Simulation summary

We ran DFT-PBEsol on ordered VTa0.5Nb0.5C2 (space group No. 25) and found that its elastic-constant Debye temperature TD is 760.3 K.

We ran DFT-PBEsol on AlPS2Se2 (space group P1) and found that its elastic-constant Debye temperature TD is 243.6 K.